Calculations on orthorhombic TaNbTi2Al12 (Pmmm) with BLYP (remark: doubtful: it includes the strain energy of another functional's geometry) yield an enthalpy of formation of -0.4 eV per atom.